HSE run on wurtzite aluminum nitride, Hf–Li defect pair (Hf_Al–Li_Al), lowest-energy configuration for each charge state (remark: not checked against measurements) finished: change in formation energy at a hydrostatic volume change of -1.5% (charge -1, Fermi level at the valence band top) = 190 meV, change in formation energy at a hydrostatic volume change of +1.5% (charge -1, Fermi level at the valence band top) = -194 meV, change in formation energy at -2% biaxial strain in the (001) plane (charge -1, Fermi level at the valence band top) = 810 meV, change in formation energy at +2% biaxial strain in the (001) plane (charge -1, Fermi level at the valence band top) = -888 meV, change in formation energy at -1% strain under uniaxial stress along [100] in the most favourable orientation (charge -1, Fermi level at the valence band top) = 145 meV, change in formation energy at +1% strain under uniaxial stress along [100] in the most favourable orientation (charge -1, Fermi level at the valence band top) = -172 meV
rev-vdW-DF2 run on Si2H6* → 2 SiH3* on Si-terminated NbSi2(10-12) with 3.9 N(CH3)2/nm² preadsorbed, cell cross-section 1.53 nm^2 (remark: not checked against measurements; the layer rearranges into a higher form than its reference, and a lower one may exist; an adsorbed state may be short-lived) finished: reaction energy (each species adsorbed separately) = -0.68 eV
G0W0@ωB97X-D3(BJ)//ωB97X-D3(BJ) run on gaseous TaCl4(NiPr2), name: tetrachloro(diisopropylamido)tantalum (remark: not checked against measurements) finished: binding energy of occupied level 31 (counted from the highest, with levels of like energy grouped) = 28.6 eV
HISS run on a regular Si-Si bond near the interface of SiO2 on Si0.5Ge0.5(001) strained to Si, 1.6 Å into the Si0.5Ge0.5 from interface 1, total charge 0, reaction: Si-Si + HCl → Si-Cl + H-Si (remark: one path at one site in one model; not checked against measurements) finished: energy of the initial state relative to the neutral site alone and HCl in the gas = 0.67 eV, energy of the final state relative to the neutral site alone and HCl in the gas = 1.18 eV
CCSD(T)//ωB97X-D3(BJ) run on gaseous MnCp(NH2), name: amido(cyclopentadienyl)manganese (remark: not checked against measurements; spin-contaminated) finished: vertical ionization energy = 7.47 eV, adiabatic ionization energy = 7.26 eV, vertical electron affinity = 0.02 eV, adiabatic electron affinity = 0.14 eV, anion vertical detachment energy = 0.42 eV
HSE06 on r2SCAN geometries run on rutile GeO2 (P42/mnm) with Sb on 6.25% of the Ge sites (2.2×10²¹ cm⁻³), periodic array of neutral dopants, at the undoped r2SCAN lattice, no spin-orbit coupling (remark: this method missed its lab check) finished: optical effective mass along c (undoped host with as many electrons in rigid bands) = 0.464 m_e, optical effective mass perpendicular to c (undoped host with as many electrons in rigid bands) = 0.572 m_e
ωB97X-D3(BJ) run on TS of the protolysis W(NH2)3F3(g) + NH3(g) → W(NH2)4F2(g) + HF(g), on the singlet potential energy surface finished: W-F distance (breaking bond) = 2.51 Å, W-F Mayer bond order (breaking bond) = 0.30, H-N distance (breaking bond) = 1.30 Å, H-N Mayer bond order (breaking bond) = 0.45, W-N distance (forming bond) = 2.12 Å, W-N Mayer bond order (forming bond) = 0.79
r²SCAN run on amorphous InGaZnO_x (In/Ga/Zn molar ratio 2/1/3), O atom (bonded to 2 In and 2 Zn; 4.00 Å from the defect) at an O vacancy holding one H (charge -1; as H on metal; the missing O was bonded to 2 In, 1 Ga and 1 Zn; nearest metals In at 1.8 Å, In at 2.2 Å, Ga at 2.4 Å, Zn at 2.8 Å and Zn at 3.4 Å) (remark: such values missed their lab check; a learned potential made the glass; it may ionize in a larger cell; metals trap two of the electrons, and in HSE06 such forms are almost never as stable as charge +1; includes a lasting rearrangement of the glass) finished: quadrupole coupling C_Q of ¹⁷O = 3.75 MHz, field-gradient asymmetry η = 0.46
r²SCAN run on Co on the Si site at the tetragonal WSi2(110)/Si-terminated 3C-SiC(111) coincidence interface, areal solute density 1/0.71 nm⁻², commensurate 4:9 surface cells, θ = 0.2°, ε(SiC) = -1.7%, -2.5% (remark: not checked against measurements; an idealized interface, with no sites tried inside the SiC; may not be fully relaxed) finished: free-surface segregation energy from a substitutional site in bulk WSi2 (negative if bound) (solute on the WSi2 fracture surface) = -1.42 eV
r2SCAN on r2SCAN+rVV10 geometries run on bare a-Al2O3, C atom (bonded to H and 2 C; one of 5 alike) of intact adsorbed aniline, 0.90 nm⁻² coverage (remark: one small patch, and a learned potential made the glass) finished: Bader charge of C (ground state) = 0.00 e, Bader charge of C (with the core hole, counting its charge) = -1.24 e, adsorbate's gain of Bader electrons with the core hole (which overstates the charge transfer) = 0.09, range of the initial-state C 1s shifts over the like atoms (highest less lowest) = 0.21 eV
r2SCAN+rVV10 run on α-cristobalite SiO2(101) with 4.9 single silanols per nm², loss peak (mostly the O-H stretch of weakly hydrogen-bonded OH bonded to Si) in the infrared difference spectrum (after less before, reacting groups only, field normal to the surface, 20 cm-1 line width) of the step O-HfCl3* + N2H4 → O-HfCl2(NHNH2)* + HCl (earlier: HfCl4 binds at O-H and loses Cl as HCl), 1.6 nm² cell (remark: not checked against measurements; the product may have lower forms) finished: infrared intensity lost (per cell, as that of one line of the same height) = 81 km/mol
r2SCAN on HSE06 geometries run on cubic Y2O3 (space group Ia-3), Sn on Y's site, charge -2, spin 1/2, on the Y site with 6 O at a mean 2.28 Å, about C3 symmetry, nucleus: O with 4 Y at 2.25 to 2.29 Å, 3.83 Å from the atom with the most spin, mean of 3 alike (remark: this charge is never the stable one; in a test radical the isotropic part was over 25% off the all-electron value) finished: isotropic ¹⁷O hyperfine coupling a = -12.7 MHz, axial ¹⁷O hyperfine coupling b (A∥ = a + 2b) = -3.04 MHz
r2SCAN on r2SCAN+rVV10 geometries run on p(2×2) asymmetric-dimer reconstruction of clean Ge(100), surface Ge atom (bonded to 3 Ge, and to S of the adsorbate; 0.7 Å below the adsorbate-free surface's top heavy atom) beside reacted SF4 (split into F2S (on Ge) and 2 × F (on Ge)), 0.78 nm⁻² coverage (remark: other products may be lower) finished: Bader charge of Ge (ground state) = 0.16 e, Bader charge of Ge (with the core hole, counting its charge) = -0.05 e
r²SCAN run on h-BN (space group P63/mmc), B on N's site next to Si on B's site, at the measured lattice, charge +1 (remark: such values missed their lab check) finished: initial-state N 1s binding-energy shift from the perfect crystal (one atom 3.9 Å from the defect's centre) = 1.09 eV
PBEsol on r2SCAN geometries run on Li substituting for Ti in amorphous TiSi, site-averaged (remark: not checked against measurements; a learned potential made the glass; sites were chosen for an easy hop of the host's atom) finished: binding energy to a neighbouring Ti vacancy (positive if they attract) = -0.05 eV, barrier to hop into a neighbouring Ti vacancy = 0.31 eV
r²SCAN run on Ge at the coincidence interface of Mo(001) with TiN(001), substituting for Mo 3.1 Å from the interface plane, one solute atom per 0.79 nm², matched at 8:9 surface cells, rotated by 45°, TiN strained by -0.7% and -0.7% (remark: not checked against measurements; an idealized interface, with no sites tried inside the TiN) finished: segregation energy from a substitutional site in bulk Mo (negative if bound) = -0.22 eV
PBEsol on HSE06 geometries run on monoclinic hafnium oxide, W–Zr defect pair (W_Hf–Zr_Hf), charge 0, spin 1, about C1 symmetry, nucleus: Hf with 7 O at 2.04 to 2.25 Å, 3.41 Å from the atom with the most spin (remark: hardly checked against measurements for such a metal; the isotropic part lacks core polarization) finished: isotropic ¹⁷⁷Hf hyperfine coupling a = 10.2 MHz, axial ¹⁷⁷Hf hyperfine coupling b (A∥ = a + 2b) = 0.33 MHz
HSE06 on r2SCAN geometries run on amorphous Ga-Zn-O with Ga:Zn = 5:1, Ga atom (bonded to 4 O; to 5 O without the defect; 3.87 Å from the defect) at an O vacancy (charge +2; the missing O was bonded to 2 Ga and 1 Zn; nearest metals Ga at 1.8 Å, Zn at 2.4 Å, Ga at 2.5 Å, Ga at 3.2 Å and Ga at 3.5 Å) (remark: such values missed their lab check; a learned potential made the glass; the sign means little, as η is near 1) finished: quadrupole coupling C_Q of ⁷¹Ga = -25.9 MHz
DD-PBE0 on HSE06 geometries run on zinc-blende gallium arsenide (space group F-43m, no. 216), Ag substitutional on Ga, charge -1, spin 1/2, about C1 symmetry, nucleus: As with 3 Ga at 2.40 to 2.44 Å and 1 Ag at 2.51 Å, 4.06 Å from the atom with the most spin (remark: sensitive to the k-mesh) finished: quadrupole coupling eQVzz/h of ⁷⁵As = -65.1 MHz, net spin on the atom (in its Voronoi cell) = 0.086 electrons
r²SCAN run on amorphous In-Ga-O with In:Ga = 3:1, O atom (bonded to 3 In and 1 Ga; 3.30 Å from the defect) at an O vacancy holding two H (charge +2; as one H on metal and a hydroxyl; the missing O was bonded to 3 In and 1 Ga; nearest metals In at 2.1 Å, Ga at 2.2 Å, In at 2.2 Å, In at 2.5 Å and In at 3.4 Å) (remark: not checked against measurements; a learned potential made the glass; without the cell's charged background, about 0.2 eV higher per unit of positive charge; with the core hole its sign may differ) finished: initial-state O 1s binding-energy shift (relative to its element's mean in the defect-free film) = 0.07 eV, initial-state O 1s binding-energy shift (relative to the same atom without the defect) = 0.28 eV
r2SCAN+rVV10 on rev-vdW-DF2 geometries run on bare Ir(111), ordered monolayer of the thiol C11H25NS (R-SH → RS* + ½ H2, R = 11-aminoundecyl), 4.49 molecules per nm², 2 per cell (remark: not checked against measurements; a thicker slab probably binds a little more strongly) finished: reaction energy per molecule (from the uncoated surface and the gas, negative if favourable) = -2.89 eV
harmonic transition-state theory on r2SCAN+rVV10//rev-vdW-DF2 run on dissociation of adsorbed CH3N(CH2)CH2 into adsorbed CH3NCH2 and CH2 on the (101) surface of θ-CuAl2, Al/Cu-terminated (remark: the same calculation in rev-vdW-DF2 missed its lab check on barriers) finished: log10 of the forward rate constant in s⁻¹ (200 °C) = 3.4, log10 of the forward rate constant in s⁻¹ (300 °C) = 5.3, log10 of the forward rate constant in s⁻¹ (400 °C) = 6.5, log10 of the backward rate constant in s⁻¹ (300 °C, per site at unit coverages) = -0.2
optB88-vdW//rev-vdW-DF2 run on the reaction Hf(cyclo[CCHCHCHCH])(N(CH3)2)3* → Hf(N(CH3)2)3* + cyclo[CCHCHCHCH]* on Si-terminated HfSi(210) (axes b < c < a) (remark: this method puts whole depositions too far uphill; an adsorbate's ring lies on the surface, and has nearly left its metal) finished: reaction energy (each species adsorbed separately) = -0.33 eV
r2SCAN on r2SCAN+rVV10 geometries run on Ru(0001) with one hcp-bound O atom per four top-layer Ru atoms (2×2 periodicity), Cl atom (bonded to Si; one of 2 alike) of intact adsorbed SiMeCl3, 0.99 nm⁻² coverage (remark: at best metastable, as a reacted form is lower) finished: Bader charge of Cl (ground state) = -0.74 e, range of the initial-state Cl 2p3/2 shifts over the like atoms (highest less lowest) = 0.07 eV